| compound | symmetry | case | functional | remark | surface energy per unit area [J m-2] | lab value |
|---|---|---|---|---|---|---|
| FeTeS (010) surface | Pmn2$_1$ | 19.4 Å film | PBE | doubtful | 1.10 | - |
| C54 TiSi$_2$ (001) surface | Fddd | 6.3 Å film | LDA | - | 2.25 | - |
| CaO (110) surface | - | 3.4 Å film | rigid-ion Morse (force field) | - | 1.41 | CaO (Fm-3m): mean surface energy = 1.31 J/m² (298 K, surface enthalpy) |
| ordered In$_{0.6}$Ga$_{0.4}$P$_{0.6}$As$_{0.4}$ (11$\bar{2}$0) surface | R3m | 4.1 Å film | LDA | doubtful: it includes the strain energy of another functional's geometry | 0.61 | - |